First-principles data

At the r2SCAN+rVV10 level, Fm3̄m Au(111) deposited on R3̄m Ba₃V₂O₈(0001) shows a shortest distance across of 3.19 Å and an interface dipole of 1.48 eV.
At the r2SCAN+rVV10 level, Cmc21 WP2(021) on P-4m2 InGaSb2(100) [zincblende (110)] shows a shortest distance across of 2.37 Å and an interface dipole of 0.915 eV.
According to r2SCAN+rVV10, rock salt-structured MgO(001) with a CuZn(110) overlayer (remark: this method failed a lab check: a work of adhesion's change between two substrates) has a work of separation of 0.620 J/m², a work of adhesion (at most twice the metal's surface energy) of 0.622 J/m² and a contact angle of 128 degrees.
At the r2SCAN+rVV10 level, C2/m Ni₃Sn₄(001) deposited on Fddd Sc₂Te₃(001) (remark: this method failed a lab check: work of separation) shows a work of separation of 0.884 J/m².
According to r2SCAN+rVV10, P4̄3m Cu₃TaS₄(110) deposited on Fd3̄m MgAl₂O₄(110) has a work of separation of 1.16 J/m², a shortest distance across of 2.09 Å and an interface dipole of 1.06 eV.
According to r2SCAN+rVV10, P3̄m1 Ti₂O(0001) deposited on P3̄m1 SrMg₂As₂(101̄1), fit 3 has a shortest distance across of 2.47 Å and an interface dipole of 2.38 eV.
At the r2SCAN+rVV10 with HSE06 band edges level, Cmcm TiSi2(021) on F-43m GaP(110) (remark: this method failed a lab check: a barrier's change between two metals on one substrate) shows an electron barrier of 1.08 eV and a hole barrier of 1.13 eV.
According to r2SCAN, a stack with a mixed oxide of gadolinium (50%) and magnesium (50%) between amorphous SiO₂ and amorphous HfO₂ (remark: a learned potential made the glass) has a threshold shift of -0.259 V, an added thickness of 2.07 Å and an energy per cation from its crystalline oxide of -0.044 eV.
According to r2SCAN+rVV10, Pm3̄m LuMg(100) deposited on Fm3̄m TiN(100) has a work of separation of 2.06 J/m², a shortest distance across of 2.24 Å and a contact potential of 0.406 eV.
At the r2SCAN+rVV10 level, P4/mcc TaTe₄(100) deposited on I4̄ BAsO₄(100) shows a shortest distance across of 2.89 Å and an interface dipole of -0.0508 eV.
At the r2SCAN+rVV10 with HSE06 band edges level, Fm3̄m PbS(100) on Fd3̄m Ge(100) shows a valence offset (film less substrate) of -0.124 eV and a conduction offset (film less substrate) of -0.351 eV.
According to r2SCAN+rVV10, Ga₂O₃(010) (β-gallia type) with a Rh(001) overlayer (remark: this method failed a lab check: a work of adhesion's change between two substrates) has a work of separation of 2.51 J/m², a work of adhesion (at most twice the metal's surface energy) of 2.51 J/m² and a contact angle of 101 degrees.